Within r2SCAN meta-GGA, Tl2SiCl6 (P63mc) is found to have an electronic contribution to the dielectric constant from r2SCAN of 3.80.
Within r2SCAN meta-GGA, Rb2NaInBr6 (Fm-3m) is found to have an electronic contribution to the dielectric constant from r2SCAN of 3.04.
Within r2SCAN meta-GGA, monoclinic lithium carbonate is found to have an electronic contribution to the dielectric constant from r2SCAN of 2.29.
Within r2SCAN meta-GGA, Sc2(BO3)F3 (R32) is found to have an electronic contribution to the dielectric constant from r2SCAN of 2.98.
Within r2SCAN meta-GGA, Tl2BaSnTe4 (I-42m) is found to have an electronic contribution to the dielectric constant from r2SCAN of 10.89.
PbPdCl6 (R-3m) was studied in r2SCAN meta-GGA, where its electronic contribution to the dielectric constant from r2SCAN equals 6.82.
Within r2SCAN meta-GGA, LiF (Fm-3m) is found to have an electronic contribution to the dielectric constant from r2SCAN of 1.99. In experiments on it, the electronic permittivity is 1.92 (square of refractive index).
Within r2SCAN meta-GGA, MgBeSi2N4 (Pmn21) is found to have an electronic contribution to the dielectric constant from r2SCAN of 4.19.
RbScF4 (P4/mbm) was studied in r2SCAN meta-GGA, where its electronic contribution to the dielectric constant from r2SCAN equals 2.17.
Within r2SCAN meta-GGA, alpha-lead fluoride is found to have an electronic contribution to the dielectric constant from r2SCAN of 3.44. In the lab, PbF2 (phase not stated) shows an electronic permittivity of 3.08.
Ba4P2O (Cmce) was studied in r2SCAN meta-GGA, where its electronic contribution to the dielectric constant from r2SCAN equals 7.08.
Within r2SCAN meta-GGA, anhydrite (CaSO4) (Cmcm) is found to have an electronic contribution to the dielectric constant from r2SCAN of 2.59. In the lab, it shows an electronic permittivity of 2.5 (anhydrite, polycrystal, at optical frequencies).